First-principles data

formula, space group, case, functional, result
ordered Sc0.25Al0.75N, "Cm, monoclinic", -, GGA-PBE, calculated bandgap energy 3.58 eV
Si2GeN4, "P21/m, monoclinic", "(010) face, 4.5 Å thick", GGA-PBEsol, calculated bandgap energy 0.58 eV
AlGaTe2, -, "Pb substituting for Ga in a sheet, 20% Pb", PBEsol+D3(BJ), total spin magnetic moment of the cell 0.999 μ_B; largest local spin magnetic moment μ_spin 0.201 μ_B
GaTi2Si, -, "(010) surface slab, slab thickness of about 10 Å, indexed in the ordered cell, Ga atoms nearest the surface replaced with Al", GGA-PBE, mean NN distance 2.552 Å; thickness excluding van der Waals radii 9.840 Å; nearest-neighbor distance between a substituted site and the rest of the film 2.540 Å